r2SCAN on HSE06 geometries predicts that the Cd-H pair (Cd(Ga)–H(i)) in cubic gallium phosphide (charge -1, spin 1/2, about C3v symmetry, nucleus: Ga with 4 P at 2.34 to 2.36 Å, 4.89 Å from the atom with the most spin, mean of 3 alike) (remark: this charge is never the stable one) has a net spin within the atom's Voronoi cell of 0.005 electrons. r2SCAN on HSE06 geometries gives the In-Sc pair (In(Hf)–Sc(Hf)) in monoclinic hafnium oxide (charge -1, spin 1/2, about C1 symmetry, nucleus: Hf with 7 O at 2.05 to 2.25 Å, 2.1 Å from the atom with the most spin) (remark: a lower, rearranged state exists) a net spin within the atom's Voronoi cell of -0.009 electrons. DD-PBE0 on HSE06 geometries gives Mn on La's site in hexagonal La2O3 (P-3m1) (charge +1, spin 3/2, about Cs symmetry, nucleus: La with 7 O at 2.35 to 2.71 Å, 4.02 Å from the atom with the most spin, mean of 2 alike) (remark: this charge is never the stable one) a net spin within the atom's Voronoi cell of 0.005 electrons. HSE06 hybrid DFT gives a La atom occupying a Hf lattice site in hafnon (hafnium silicate) (charge 0, spin 1/2, about C1 symmetry, nucleus: Si with 4 O at 1.59 to 1.65 Å, 1.65 Å from the atom with the most spin) (remark: the defect's images may have set the spin's place) a net spin within the atom's Voronoi cell of -0.008 electrons, a PAW-sphere s spin population of the atom of -0.003 electrons and an integrated p spin density inside the atomic PAW sphere of -0.007 electrons.